With PBEsol, we obtain for MoNbGe2Si2 (No. 22) an electronic DOS in a window of about ±0.2 eV centered on the Fermi energy of 0.457 states/eV per atom.

With HSE06@PBE, we obtain for BiAuF4 (No. 65) a calculated band-gap energy of 1.78 eV.

With TPSS, we obtain for CaO2 (calcium peroxide) (No. 139) (remark: doubtful) a harmonic mean of the directional hole effective masses of 1.952 m₀.

With r²SCAN, we obtain for ScB5P (No. 99) an electronic DOS in a window of about ±0.2 eV centered on the Fermi energy of 0.298 states/eV per atom.